We ran ωB97M-V//ωB97X-D3(BJ) on gaseous PbMe (name: methyllead) and found that its Pb 6p component of the MO emptied upon vertical ionization is 95 % and its root-mean-square radius of the orbital emptied on vertical ionisation is 1.9 Å.